Simulation summary

## elementary step CH₃O* → HCHO* + H* over the silicon-terminated (021) facet of C49-phase TiSi₂ (axis convention a < c < b)
harmonic transition-state theory on optB88-vdW//rev-vdW-DF2 results
remark: the same calculation in rev-vdW-DF2 missed its lab check on barriers
log10 of the forward rate coefficient in s⁻¹ at 200 °C: -4.9
log10 of the forward rate coefficient in s⁻¹ at 300 °C: -1.9
log10 of the forward rate coefficient in s⁻¹ at 400 °C: 0.1

## trigonal W₂C (P3̄1m), vacancy-assisted nickel migration, replacing tungsten, with a tungsten-site vacancy as its partner
r²SCAN results
QB(Ni, TS) from Bader charge analysis: 0.17 e
magnetic moment of Ni at the transition state: 0.0 μ_B
transition-state relaxation volume: -6.8 Å3
minimum Ni-C distance at the transition state: 1.92 Å
minimum Ni-W distance at the transition state: 2.47 Å

## aqueous cleavage of the Si-H bond of Si-H at a corner of a ten-atom cage cut from silicon and capped with H, as on a (111) face (a cluster model of silicon) by HF, 3 more waters included explicitly, 1 mol dm⁻³ etchant, proceeds directly with no adduct
PBE0-D3(BJ)/SMD//B3LYP-D4 results
remark: this method missed its lab check
activation free energy at 25 °C (largest rise from the reactants or any earlier minimum): 119.7 kJ mol⁻¹
decadic logarithm of the Eyring–Polanyi rate per bond in s⁻¹ at 25 °C with etchant at 1 mol dm⁻³: -8.2

## MoH₂(a) → MoH(a) + H(a) on the Mo(321) facet
rev-vdW-DF2 results
remark: this method puts whole depositions too far uphill
energy of reaction with all species adsorbed separately: -0.12 eV

## BF3 adsorbed on a free monolayer of MoS2, coverage 0.72 per nm², intact
ωB97M-V//r2SCAN+rVV10 results
remark: not checked against measurements
adsorption energy, defined as E(adsorbate/surface) − E(surface) − E(free adsorbate): -0.26 eV

## a 5-layer stack of WSe2 in AbA BcB AbA BcB AbA stacking, sites lettered from the bottom, anions in capitals
r2SCAN+rVV10 results
remark: not checked against measurements
conduction-band minimum (CBM) located 0.56 of the way from Γ to K, measured from the upper-surface vacuum level: -3.786 eV
CBM weight on layer 1 from the bottom: 9 %
CBM weight on layer 2 from the bottom: 22 %
CBM weight on layer 3 from the bottom: 37 %
CBM weight on layer 4 from the bottom: 22 %
CBM weight on layer 5 from the bottom: 9 %

## monoclinic HfO₂ (P2₁/c), complex of aluminum replacing hafnium and an oxygen vacancy (Al_Hf–V_O), charge +2, spin 1/2, on the O site with 3 Hf at a mean 2.08 Å, about C1 symmetry, nucleus: O with 3 Hf at 2.06 to 2.15 Å, 2.73 Å from the atom with the most spin
DD-PBE0 on HSE06 geometries results
isotropic hyperfine interaction with the oxygen-17 nucleus: -6.52 MHz
¹⁷O anisotropic hfi parameter (A∥ − a)/2: -4.17 MHz
nuclear quadrupole coupling constant of ¹⁷O: -0.85 MHz
spin density integrated over the atom's Voronoi cell: 0.022 electrons

## amorphous In-Ga-Zn-O (In:Ga:Zn = 1:2:1), O atom (bonded to 1 In and 2 Ga; 2.81 Å from the defect) at interstitial H (charge -1; as a hydroxyl; nearest metals Ga at 2.5 Å, Ga at 2.6 Å, Zn at 2.6 Å, In at 2.8 Å and Ga at 2.8 Å)
r²SCAN results
remark: not checked against measurements; a learned potential made the glass; it may ionize in a larger cell; metals trap two of the electrons, and in HSE06 such forms are almost never as stable as charge +1; without the cell's charged background, about 0.2 eV higher per unit of positive charge; with the core hole its sign may differ
initial-state O 1s core-level shift (CLS) from the mean O binding energy in the defect-free film: -0.34 eV
O 1s binding energy shift in the initial-state approximation, relative to the same atom without the defect: -0.20 eV

## SiH₃Br(ads) on Si-terminated WSi₂(112), tetragonal phase
optB88-vdW//rev-vdW-DF2 results
remark: the same calculation in rev-vdW-DF2 missed its lab check
energy of adsorption (negative = exothermic): -0.45 eV
ΔEf (vs. SiH₄(g), HBr(g), H₂(g)): -1.21 eV

## surface reaction SiF* + H* → HF* + Si* on the Si-terminated NiSi₂(111) surface
RPBE//rev-vdW-DF2 results
remark: not checked against measurements
energy of reaction with all species adsorbed separately: 0.83 eV

## bare TiN(100), reaction RuCp2 → C10H9Ru* + H* (by C-H scission, with the H going to the surface's N; RuCp2 = bis(cyclopentadienyl)ruthenium) at a full inhibitor layer of acetylacetone (enol) (bound by Hacac → C5H7O2* + ½ H2; 3.4 per nm²), 1.78 nm² cell, gas at 10 Pa
transition-state theory on optB88-vdW//r2SCAN+rVV10 results
remark: not checked against measurements; from a constrained structure, not a true saddle; with estimated vibrations
kB T² d ln k/dT for the reaction from the adsorbed state at 250 °C: 5.60 eV
log10 of the rate constant from the adsorbed state in s⁻¹ at 250 °C: -41.1
log10 of the reactive sticking coefficient at 250 °C: -51.6

## the gas-phase ion-pair formation e⁻ + GaHEt2 → GaEt2⁺ + H⁻ + e⁻
B2GP-PLYP-D3(BJ)//ωB97X-D3(BJ) results
remark: not checked against measurements
0 K thermochemical limit for the reaction: 8.54 eV

## amorphous oxide of In and Zn in the atomic ratio 1:1, O atom (bonded to 3 In and 1 Zn; 3.25 Å from the defect) at an O vacancy holding one H (charge +1; as H on metal; the missing O was bonded to 1 In and 3 Zn; nearest metals Zn at 1.7 Å, In at 2.2 Å, Zn at 2.4 Å, Zn at 2.5 Å and In at 3.3 Å)
r²SCAN results
remark: not checked against measurements; a learned potential made the glass; without the cell's charged background, about 0.2 eV higher per unit of positive charge; with the core hole its sign may differ
initial-state O 1s core-level shift (CLS) from the mean O binding energy in the defect-free film: -0.05 eV
O 1s binding energy shift in the initial-state approximation, relative to the same atom without the defect: 0.01 eV

## bare amorphous InGaZnO4, F atom (bonded to Zn of the surface) of intact adsorbed ClF3, coverage 0.86 per nm²
HSE06 ΔSCF on r2SCAN+rVV10 geometries results
remark: not checked against measurements; one small patch, and a learned potential made the glass; partly dissociated, with a bond stretched by over 18%; at best metastable, as a reacted form is lower
ΔBE(F 1s) vs. F bonded to Cl at 1.71 Å in ClF₃(g): -2.54 eV

## gaseous MgCl(NH2), name: amidochloromagnesium
binary-encounter-Bethe (BEB) theory on Hartree-Fock orbitals with an ωB97M-V threshold results
remark: not checked against measurements
total EI cross section (10 eV): 0.107 Å²
total EI cross section (12 eV): 0.427 Å²
total EI cross section (15 eV): 1.71 Å²
total EI cross section (20 eV): 3.86 Å²
total EI cross section (30 eV): 6.46 Å²
total EI cross section (50 eV): 8.37 Å²

## the Zr adatom on Si-terminated CrB-type ZrSi(010), ideal cut, lowest-energy termination
PBEsol + transition-state theory with r2SCAN vibrations results
remark: the same calculation in r2SCAN missed its lab check on pure metals' adatoms; uses lower magnetic states in which it wasn't relaxed
lg D_defect (D in cm²/s, 300 °C, along [001]): -6.8
decimal logarithm of the thickness-weighted surface mass diffusivity δD in cm³/s at 100 °C, [001] direction, in the stoichiometric crystal: -52.5
decimal logarithm of the thickness-weighted surface mass diffusivity δD in cm³/s at 300 °C, [001] direction, in the stoichiometric crystal: -37.4
decimal logarithm of the thickness-weighted surface mass diffusivity δD in cm³/s at 400 °C, [001] direction, in the stoichiometric crystal: -33.2

## heavily antimony-doped Si₃Ge (P-4m2) with 12.5% germanium-site substitution (1.5×10²¹ cm⁻³), ordered alloy, periodic dopants in charge state q = 0, undoped lattice parameters from r2SCAN, w/o SOC
LAK on r2SCAN geometries results
remark: the same calculation in HSE06 missed its lab check
calculated change in the gap between the host-like VBM and CBM on doping: -0.133 eV

## CH₃C(N)CH₂O(a) → CH₃C(CH₂)N(a) + O(a) on the Cu(111) facet
r2SCAN+rVV10//rev-vdW-DF2 results
remark: the same calculation in rev-vdW-DF2 missed its lab check
activation energy from the adsorbed reactant: 1.21 eV

## monoclinic CuAl (C2/m), randomly distributed substitutional Cu on Al sites, c = 12.0/100 per lattice site, or 24% relative to Al sites only, static ions, directional average
r2SCAN + Kubo-Greenwood on PBEsol geometries results
remark: not checked against measurements; a cell changed shape, which a film might not allow
ρ_res: 22.9 micro-ohm cm
specific residual resistivity of the defects ρ0/c: 1.9 μΩ cm per % of sites

## amorphous In-Ga-Zn-O (In:Ga:Zn = 3:2:1), O atom (bonded to 3 In and 1 Zn; 3.68 Å from the defect) at interstitial H (charge +1; as a hydroxyl; nearest metals Zn at 2.4 Å, Ga at 2.5 Å, In at 2.6 Å, In at 2.9 Å and Ga at 3.0 Å)
LAK on r2SCAN geometries results
remark: such values missed their lab check; a learned potential made the glass
¹⁷O C_Q: 2.52 MHz

## Sn-site Mg in free-standing 1T-SnSe₂ single layer
HSE06 results
remark: a further charge may be stable
thermodynamically stable charge state with the Fermi level at mid-gap: 0.00 e
highest thermodynamically stable charge state: 2 e
smallest stable q (signed): -2 e

## perovskite (CaTiO₃)_8 containing 4 substitutional Zr at Ti positions, single SQS, zero stress, space group P1, pseudocubic axes with a ≤ b ≤ c
PBEsol on r2SCAN+rVV10 geometries results
remark: not checked against measurements
a-axis Born effective charge averaged over the Zr atoms: 6.04 e
average Z*bb(Zr): 6.13 e
average Born effective charge of Zr along the c axis: 6.08 e
a-axis Born effective charge averaged over the O atoms: -2.78 e
average Z*bb(O): -2.83 e
average Born effective charge of O along the c axis: -2.82 e

## the Al-terminated θ-CuAl2(110) / 7 atomic planes of N-terminated rock-salt TaN(111) / Al-terminated θ-CuAl2(110) junction, listed from the bottom up, matched at 3:7:3 surface cells, strained by up to 2.1%, each crystal's close-packed rows turned from the last one's by 17° then 17°
RPBE results
remark: the same calculation in r2SCAN missed its lab check; an idealized interface
Wad between TaN and the overlying CuAl₂: 0.43 J/m²

## hexagonal La₇Rh₃ (P6₃mc), crystal structure from r2SCAN
LAK + Boltzmann transport with a constant mean free path results
remark: not checked against measurements
three-axis-averaged transverse orbital Δρ/ρ(0) at Bℓ = 100 T nm (ℓ the mean free path): 6.7 %
three-axis-averaged transverse orbital Δρ/ρ(0) at Bℓ = 1000 T nm (ℓ the mean free path): 140 %
longitudinal Lorentz-force magnetoresistance Δρ/ρ0 (three-axis mean, B × mean free path = 100 T nm): 2.5 %
longitudinal Lorentz-force magnetoresistance Δρ/ρ0 (three-axis mean, B × mean free path = 1000 T nm): 34 %

## amorphous In-Ga-Zn-O (In:Ga:Zn = 3:1:2), In atom (bonded to 5 O; to 4 O without the defect; 3.76 Å from the defect) at interstitial H (charge -1; as H on metal; nearest metals Ga at 1.6 Å, In at 2.2 Å, Zn at 3.2 Å, Zn at 3.3 Å and Zn at 3.3 Å)
LAK on r2SCAN geometries results
remark: such values missed their lab check, which had only other elements; a learned potential made the glass; usually not the lowest form at this charge
nuclear quadrupole interaction constant C_Q(¹¹⁵In): 243 MHz

## Mn substituting for Rh at the Σ3 (112)[1-10] symmetric tilt grain boundary in CsCl-type RhAl, one solute atom per 0.87 nm²
PBEsol results
remark: not checked against measurements
solute binding energy at the most stable site relative to a substitutional site in bulk RhAl, negative if bound: 0.43 eV

## magnesium and tin co-doped AlN, hexagonal BN-like polymorph with planarity enforced, 12.5% and 12.5% of cation sites respectively, unstressed, disorder represented by a single Al₃₆Mg₆Sn₆N₄₈ quasirandom cell
r2SCAN+rVV10 results
cell volume per cation: 21.05 Å3
c/a ratio: 1.274

## the gas-phase ligand exchange NbH3Cp2 + Al(CH3)3 → NbH2(CH3)Cp2 + AlH(CH3)2
ωB97X-D3(BJ) results
ΔrS(298 K, 1 bar): -4.8 J/(mol K)
reaction zero-point energy change ΔE_ZPE: 2.8 kJ mol⁻¹

## bare silicon (001) wafer surface, 2×1 reconstructed, reaction SiHCl3(g) → SiCl3* + H* (dissociative adsorption) at neighbouring atoms of two dimers in one row (bare Si and bare Si), 2.36 nm² supercell
RPBE//r2SCAN+rVV10 results
remark: not checked against measurements; the path was followed in a higher electronic state
reaction energy with the separated reactants as the zero of energy, to the product: -1.30 eV

## attack of HF₂⁻ on Si(OH)₃-CH₂SiH₃ (a cluster representing SiC or SiCO) with Si–C cleavage in water, 6 added explicit waters, c(etchant) = 1 mol/L, along the associative path
ωB97M-V/SMD//B3LYP-D4 results
remark: this method missed its lab check
activation free energy at 25 °C (largest rise from the reactants or any earlier minimum): 151.1 kJ mol⁻¹
decadic logarithm of the Eyring–Polanyi rate per bond in s⁻¹ at 25 °C with etchant at 1 mol dm⁻³: -13.7
dilute-limit log k at 25 °C (k = second-order Eyring rate constant per bond in M⁻¹ s⁻¹): -13.7

## hydroxylated (0001) surface of α-quartz SiO₂ (geminal silanols, 9.7 OH/nm²), ordered monolayer of the silanetriol C11H26O3Si (O-H* + R-Si(OH)3 → O-Si(OH)2R* + H2O, R = undecyl)
optB88-vdW on rev-vdW-DF2 geometries results
remark: not checked against measurements; the silanes aren't cross-linked; a small difference, which magnifies errors; at one density or more, includes a rearrangement of the surface
differential reaction energy per molecule from 3.25 to 4.87 molecules/nm² (negative = favorable): -1.9 eV

## 4H-SiC (P63mc), B on C's site next to O on C's site, 4H polytype, charge -1, on the C site with 4 Si at 1.89 Å
r²SCAN results
Bader effective charge of an individual Si atom at a distance of 3.2 Å from the defect center: 2.02 e
Bader effective charge of an individual Si atom at a distance of 3.5 Å from the defect center: 2.49 e
avg. Bader charge (2 C sites, 3.9 Å from defect center): -2.75 e
Bader effective charge of an individual Si atom at a distance of 4.2 Å from the defect center: 2.73 e
Bader effective charge of an individual C atom at a distance of 4.4 Å from the defect center: -2.66 e